Calculated properties

## SrY4Pt4Au (Cmcm)
r²SCAN+rVV10 results
density: 10.21 g/cc
E_compound − E_competing phases: 44 meV atom⁻¹
E_coh: 5.93 eV/atom
density of states at the Fermi level: 0.69 per eV per atom